Within r²SCAN+rVV10, SiH2(NEt2)2 adsorbed on a free sheet of graphene (coverage 0.77 × 10¹⁴ cm⁻², molecular state) (remark: not checked against measurements) is found to have an adsorption energy (negative if bound) of -0.65 eV.
RhCl(CO)2 on Rh(111) with 11.9 preadsorbed H atoms per nm² (surface cell area 1.01 nm²) was studied in optB88-vdW//rev-vdW-DF2 (remark: the same calculation in rev-vdW-DF2 missed its lab check on clean surfaces), where its adsorption energy (negative if bound) equals -2.78 eV and its change in adsorption energy from the clean surface (positive if weaker) equals 0.76 eV.
W(NtBu)2(NMe2)2 adsorbed on bare Co(0001) (coverage 0.68 × 10¹⁴ cm⁻², molecular state) was studied in r²SCAN+rVV10 (remark: this method missed its lab check; the program warned about an electronic state), where its adsorption energy (negative if bound) equals -2.61 eV.
(2,4-dimethylpentadienyl)(ethylcyclopentadienyl)ruthenium adsorbed on hydroxylated anatase TiO2(001), with 4.7 terminal OH per nm² (coverage 0.78 × 10¹⁴ cm⁻², molecular state) was studied in r²SCAN+rVV10 (remark: not checked against measurements; the real surface's reconstruction is left out), where its adsorption energy (negative if bound) equals -1.15 eV.